Calculated properties

rev-vdW-DF2 predicts that CH2C(C)C(C)CH2O* → CH2C(C)C(C)CHO* + H* on Ru(0001) has a r(C···H) of the scissile bond in the transition structure of 1.59 Å, a magnitude of the imaginary frequency at the transition state in the rigid-slab approximation of 849 cm-1, a net Bader charge on the adsorbate in the activated complex of -1.66 e and a ZPE difference between transition state and initial state of -0.18 eV. PBEsol ΔSCF on r²SCAN+rVV10 geometries predicts that a C atom (in a molecule with no bond to the surface; bonded to 3 H and Hf) of intact adsorbed Hf(MeCp)2Me(OMe) on low-cristobalite SiO2 (101) facet terminated by single silanols at 4.9/nm² (adsorbate coverage of 0.61 per nm²) (remark: not checked against measurements) has a core-level C 1s binding-energy shift (relative to C bonded to 3 H and Hf in gaseous Hf(MeCp)2Me(OMe)) of 0.28 eV. binary-encounter-Bethe (BEB) theory on Hartree-Fock orbitals with an ωB97M-V threshold gives gaseous Cr(CO)6 (name: hexacarbonylchromium) (remark: not checked against measurements; its ionization threshold is unsure; Hartree-Fock's electronic state may differ from DFT's) a total cross section for ionization by electron impact at 70 eV of 17.9 Å², a total cross section for ionization by electron impact at 100 eV of 18.6 Å², a total cross section for ionization by electron impact at 200 eV of 16.4 Å², a total cross section for ionization by electron impact at 500 eV of 10.5 Å² and a total cross section for ionization by electron impact at 1000 eV of 6.57 Å². detailed balance with unit sticking on rev-vdW-DF2 gives the Zn(C2H5)(CF3COCHCOCF3) adsorbate on the (111) facet of Rh (hfac: hexafluoroacetylacetonate) (remark: this method missed its lab check on binding energies) a lg(k_des/s⁻¹) at T = 200 °C of -7.7, a lg(k_des/s⁻¹) at T = 300 °C of -2.9 and a lg(k_des/s⁻¹) at T = 400 °C of 0.4.